Calculated properties

Within LC-ωPBE-D3(BJ)/SMD//B3LYP-D4, acidic W–O hydrolysis (cluster: WO₂(OH)-OWO₂OH, model for: WO₃, etchant: aq. H₃O⁺) (no further explicit waters, etchant at 1 mol/L, hydrolysis) (remark: this method missed its lab check; includes the metal's uptake of water; the metal may hold too few waters; with so few waters the separated reactants lie too high, so the etchant seems too reactive; forms with a further bridge, which can be much lower, were left out) is found to have a Gibbs free energy of association of the separated reactants into the reactant complex at 25 °C of -12.6 kJ mol⁻¹ and a ΔG of the product complex vs. separated reactants (25 °C) of 22.3 kJ mol⁻¹.
Within PBE0-D3(BJ)/SMD//B3LYP-D4, the breaking of the Si-O bond in a cluster model of SiO₂, Si(OSiH₃)F₂-OSiH₃, by H₃PO₄ with H₃O⁺ participation in the aqueous phase (3 further explicit waters, etchant at 1 mol/L, its parts already together, associative path) (remark: this method missed its lab check) is found to have a Gibbs free energy of association of the separated reactants into the reactant complex at 25 °C of 33.6 kJ mol⁻¹, a Gibbs free energy change at 25 °C from the separated reactants to transition state 1 (Si-O bond-forming step) of 66.8 kJ mol⁻¹, a G_rel of intermediate 2 (adduct, 25 °C, reference: reactants at infinite separation) of 54.7 kJ mol⁻¹, a relative free energy ΔG of the adduct INT3 at 25 °C with the separated reactants as reference of 67.4 kJ mol⁻¹ and a free energy of the third transition state (Si-O bond breaking) with respect to the isolated reactants at 25 °C of 71.8 kJ mol⁻¹.
a single In adatom on monolayer 1T-SnS2 (unreacted with the surface) was studied in PBEsol (remark: the same calculation in r2SCAN+rVV10 missed its lab check), where its −E_ads, relative to the free atom (positive for stable adsorption) equals 2.57 eV.
Within PBEsol, randomly located carbon interstitial defects (C_i) in CoAl (cobalt monoaluminide) [#221] (6.1 per 100 lattice sites, begun with parallel moments) (remark: not fully relaxed) is found to have an atomic RMSD from ideal lattice sites of 0.14 Å, a max. principal strain vs. ideal crystal of equal volume, any cell, ±2 % points of 2.4 %, an average CN (interstitial–Al) of 3.8 and an average CN (interstitial–Co) of 2.1.
Be on Ga's site next to Ti on Ga's site in beta-Ga2O3 [C2/m] (charge +1, spin 1/2, on the Ga site with 4 O at a mean 1.84 Å and the Ga site with 6 O at a mean 2.00 Å, about Cs symmetry, nucleus: Ga with 6 O at 1.94 to 2.10 Å, 4.18 Å from the atom with the most spin, mean of 2 alike) was studied in DD-PBE0 on HSE06 geometries, where its e²qQ/h for ⁶⁹Ga equals 9.17 MHz and its site spin magnetisation (Voronoi-cell integration) equals 0.000 electrons.
Within r2SCAN, an In atom (bonded to 5 O at 2.07 to 2.28 Å) (the lower in coupling of 2 such) in amorphous In-Zn oxide (In:Zn = 5:1) (defect-free, quenched sample 6) (remark: such values missed their lab check, which had only other elements; a learned potential made the glass) is found to have a ¹¹⁵In quadrupole coupling C_Q (eQV_zz/h) of -229 MHz and a quadrupolar asymmetry of 0.67.
Within r2SCAN, a free-standing 0.81 nm diameter [100] nanowire of Al3Zr [I4/mmm] (D023 structure, 12 atoms per repeat, as Al9Zr3) (remark: this method missed its lab check on elements' work functions; magnetic here, unlike the bulk, perhaps spuriously) is found to have a work function of 3.88 eV.
the reaction Hf(N(CH3)2)3N* + H* → Hf(N(CH3)2)2N* + HN(CH3)2* on Hf/N-terminated HfN(100) was studied in harmonic transition-state theory on RPBE//rev-vdW-DF2 (remark: a much lower path may exist), where its log10 of the forward rate constant in s⁻¹ at 200 °C, per site at unit coverages equals -11.8, its log10 of the forward rate constant in s⁻¹ at 300 °C, per site at unit coverages equals -7.5, its log10 of the forward rate constant in s⁻¹ at 400 °C, per site at unit coverages equals -4.5 and its lg(k_rev/s⁻¹) at 300 °C, site-normalised, unit coverages equals 3.7.
Within r2SCAN, an excess boron atom in a-Ti₆₀Ni₄₀ (in one cell, at the highest saddle of the easiest endless path, with nearby atoms Ni 1.90, Ni 1.92, Ti 2.19, Ti 2.31, Ti 2.40, Ti 2.41 Å away, without zero-point energy) (remark: not checked against measurements; a learned potential made the glass) is found to have an effective permeation barrier per atom, relative to α-rhombohedral B of 0.44 eV.
the reaction of MoOCl₃ with N₂H₄ to form MoO(NH₂NH)Cl₂ and HCl in the gas phase was studied in PBE0-D3(BJ)//ωB97X-D3(BJ) (remark: the same calculation in ωB97M-V missed its lab check on activation energies; the saddle lies below the separated products), where its activation enthalpy ΔH‡ at 298 K for the doublet pathway from isolated reactants equals -39.8 kJ mol⁻¹.
Within r²SCAN ΔSCF, an O atom (neighbours Zn at 1.85 Å (which has 3 O), Zn at 1.93 Å (4 O), In at 2.07 Å (5 O); 3.37 Å from the defect) at an O vacancy (charge +2; the missing O was bonded to 1 Ga and 3 Zn; nearest metals Zn at 2.3 Å, Zn at 2.4 Å, Zn at 2.6 Å, Ga at 3.0 Å and Zn at 3.4 Å) in amorphous 2:1:3 indium-gallium-zinc oxide (remark: not checked against measurements; a learned potential made the glass; without the cell's charged background, about 0.2 eV higher per unit of positive charge) is found to have an O 1s BE shift vs. mean O BE of the defect-free film of 0.36 eV.
Within RPBE//r²SCAN+rVV10, the etch step (*Si)2(*SiH)Si• + Cl2(g) → (*Si)2(*SiH)SiCl + Cl(g) (the dangling bond taking Cl from Cl2) on Si(100)-(2×1), with one H on each dimer atom (1.18 nm² cell) (remark: r2SCAN+rVV10 missed its lab check on barriers; other bonds change too; semilocal DFT tends to lower or remove radicals' barriers) is found to have an E_a,rev (from adsorbed products) of 2.91 eV and an overall E_a (max. rise from any state to a later one, incl. desorption) of 1.34 eV.
A substitutional aluminum impurity at the germanium site paired with a substitutional aluminum impurity at the germanium site (Al_Ge–Al_Ge) in α-quartz germanium(IV) oxide [#152] (charge -1, spin 1/2, about C1 symmetry, nucleus: Ge with 4 O at 1.71 to 1.76 Å, 3.97 Å from the atom with the most spin) was studied in HSE06 (remark: the isotropic part lacks core polarization), where its isotropic ⁷³Ge hyperfine constant equals 1.27 MHz and its ⁷³Ge dipolar hyperfine constant T (A∥ = a_iso + 2T) equals -0.08 MHz.
Within B2GP-PLYP-D3(BJ)//ωB97X-D3(BJ), gaseous CoCp(PMe3)⁺ (quartet, cation of: (cyclopentadienyl)(trimethylphosphine)cobalt) (remark: the doublet is spin-contaminated, so the true gap may differ much) is found to have a ΔE_elec (doublet − quartet) of 0.59 eV.
Within PBEsol (partly with r²SCAN force constants) + T-matrix, Cd on C's site in C [Fd-3m] (charge +1, 3 unpaired electrons) (remark: not checked against measurements; leaves out scattering by the defect's spin or reorientation; from a small supercell, whose images affect the defect strongly) is found to have a lowest phonon resonance frequency (sharp or broad resonance) in the scattering phase shifts of 5.2 THz.
Within r2SCAN, P substituting for Cu at the coincidence interface of Al-terminated θ-CuAl2(001) with Ti(0001) (one solute atom per 1.08 nm², matched at 3:15 surface cells, rotated by 15°, Ti strained by 0.1% and -3.6%) (remark: not checked against measurements; an idealized interface, with no sites tried inside the Ti; the partner has distorted; the host has moments that may be an artifact; the interface was relaxed in a higher electronic state; the conductor would break within itself first; the fracture surfaces are metastable) is found to have a free-surface segregation energy of a solute on the Ti fracture surface relative to substitution in bulk CuAl₂, negative if bound of -2.47 eV.